First-principles data

Task: estimate the DFT (r2SCAN) result for the (110) surface of Fe5Pt2PdNi2 (space group P4/mmm) (7.4 Å film) (remark: doubtful: it includes the strain energy of another functional's geometry).
Answer: surface energy 2.2 J/m2

Q: What does HSEsol give for vanadium on the Mn site in chromium manganese arsenide CrMnAs (space group No. 129) (1 in 8)?
A: The density of states within about 0.4 eV of the Fermi level is 0.107 states/eV per atom, the spin polarisation near the Fermi level is -17.79 %, the net spin moment of the cell is 1.983 μB and the largest spin moment on one atom is 4.357 μB.

Task: estimate the PET-OMat-S (machine-learned potential) result for the (110) surface of MnAgZn (space group P4/nmm) (3.9 Å film).
Answer: surface energy 1.3 J/m2

Task: estimate the hybrid DFT (HSE06) result for Mo on the Ti site in D019 AlTi3 (1 in 18).
Answer: theoretical gap between filled and empty levels 0.000 eV

Q: What does HSE12s give for the (10-10) face of zirconium tantalum aluminum carbide ZrTaAlC (space group No. 186) (5.5 Å film)?
A: The theoretical band gap is 0.0 eV.

Q: What does HSEsol+SOC give for the Ta3TiC2Sn2 (11-20) surface (space group No. 156) (6.4 Å film)?
A: The work function is 4.2 eV.

Q: What does DFT (r2SCAN) give for Bi on the Te site (site 4 of 5) in ordered Cd0.2Hg0.6Zn0.2Te (space group No. 160) (1 in 20)?
A: The substitution energy is 1.9 eV.

Task: estimate the DFT (r2SCAN) result for Ge on the In site (site 1 of 4) in ordered In0.5Ga0.5P0.75As0.25 (space group No. 6) (1 in 8).
Answer: lattice constant a 7.054 Å, lattice constant b 4.027 Å, lattice constant c 13.39 Å, mean distance from the doped site to its 4 nearest neighbours 2.443 Å and change in volume per atom -0.698 %